DFT results

## ordered Si$_{0.5}$Ge$_{0.25}$Sn$_{0.25}$ (space group R-3m), Co$_\text{Si}$ (next to 3 Ge and 1 Sn), 1-in-16 replacement
MACE-MPA-0 (machine-learned potential) results
substitutional energy: 1.2 eV

## ordered Mg$_{0.5}$Hg$_{0.5}$S, slab cut parallel to the (010) plane, about 9 Å thick, orientation given in the ordered crystal's axes, with lead in place of the outermost mercury
DFT (LDA) results
calculated smallest valence-to-conduction band gap at the same k-point: 1.565 eV

## Ba2AgZn3 (space group Fmmm), Li substituting for Ag, 1 in 4
DFT (r2SCAN) results
lattice constant a: 9.017 Å
b: 9.407 Å
unit-cell edge length c: 16.30 Å
average distance from the dopant site to its 3 nearest neighbors: 2.822 Å
atomic volume change ΔΩ/Ω$_{0}$: 0.948 %

## FePt3 (space group P63/mmc), neutral Fe vacancy, 24-atom cell
HISS results
D(E) averaged from about 0.4 eV below to about 0.4 eV above E$_{F}$: 0.376 states/eV per atom
spin polarization near the Fermi level: -28.65 %
total magnetic moment per cell: 28.01 μB
highest spin moment of any atom: 3.837 μB

## Sc$_{3}$TlB (space group Pm-3m), neutral Tl$_\text{Sc}$, simulation box of 35 atoms
r²SCAN+SOC results
D(E) averaged from about 0.4 eV below to about 0.4 eV above E$_{F}$: 0.641 states/eV per atom

## In$_{4}$AlP$_{3}$Sb$_{2}$ (space group I-4m2), Ti$_\text{In}$ (next to 4 P), 1-in-12 replacement
r²SCAN+rVV10 results
substitutional energy: -0.1 eV

## Sr4AuGa (space group P4/mmm), (101) surface, 11.1 Å film
PET-MAD-S 1.6 (machine-learned potential) results
surface energy σ: 0.7 J/m²

## InAl$_{3}$As$_{3}$Sb(11-20) surface (space group R3m), thickness t = 10.4 Å
DFT (r2SCAN) results
ionization potential: 5.2 eV

## In$_{4}$AlPSb$_{4}$ (space group Imm2)
MACE-MPA-0 (machine-learned potential) results
K$_{0}$: 45 GPa

## Sc$_{2}$CrF$_{8}$(110) surface (space group C2/m), thickness t = 5.1 Å
DFT (r2SCAN) results
surface energy σ: 0.6 J/m²

## SrCoRuGe2 (space group I-4m2), (100) surface, 6.2 Å film
hybrid DFT (HSE06) results
WF: 3.9 eV

## Zr$_{2}$Ge$_{3}$SiN$_{8}$ (space group Imm2), neutral Vac$_\text{Ge}$ (4-fold site), 28-site supercell, all Δμ = 0 relative to the elemental phases
MACE-MPA-0 (machine-learned potential) results
remark: doubtful: the cell, or its vacuum, may be too small for this result
E$_{f}$: 3.8 eV